First-principles data

| Compound | Symmetry | Method | Remark | Energy of mixing from Zn2HfSnO6 and Cd2HfSnO6 in the R3 structure [meV/atom] |
|---|---|---|---|---|
| rhombohedral SnHfCdZnO6 | R3, rhombohedral | HSE03 | doubtful: it includes the strain energy of another functional's geometry | 15.74 |